- ordered Hf0.75Ti0.25SnO3 in No. 148: r²SCAN with the gap of HSE06, with independent particles largest principal refractive index at 532 nm 2.24
- Zr3TaO3NS4 in No. 12: r²SCAN with the gap of HSE06, with independent particles largest principal refractive index at 532 nm 3.09
- Pb4TiGe3O12 in R3m: r²SCAN with the gap of HSE06, with independent particles largest principal refractive index at 532 nm 2.79
- BaPbTi2O6 in P3m1: r²SCAN with the gap of HSE06, with independent particles largest principal refractive index at 532 nm 2.52
- LaGaN2 in No. 61: r²SCAN with the gap of HSE06, with independent particles largest principal refractive index at 532 nm 2.68
- ordered PbHf0.75Ti0.25O3 in No. 6, gap: G0W0, wavelength: 532, height: 106: r²SCAN with the gap of G₀W₀@r²SCAN, with independent particles largest principal refractive index at 532 nm 2.38
- LiCaMgPTe in P3m1: r²SCAN with the gap of HSE06, with independent particles largest principal refractive index at 532 nm 2.88
- Ba2CaO3 in P-3m1: r²SCAN with the gap of HSE06, with independent particles largest principal refractive index at 532 nm 1.97
- HgTa2O6 in Pbcn: r²SCAN with the gap of HSE06, with independent particles largest principal refractive index at 532 nm 2.24
- ZrOS in No. 198: r²SCAN with the gap of HSE06, with independent particles largest principal refractive index at 532 nm 2.71